N on C's site with added H near the interface of SiO2 on 4H-SiC(11-20) (d = 2.4 Å into 4H-SiC from interface 1) was studied in HISS (remark: one site in one model; a metastable level in HSE06; the passivant doesn't stay bonded at the defect; the same calculation in HSE06 missed its lab check), where its ε(+1/0) − E_VBM, 4H-SiC equals 0.39 eV.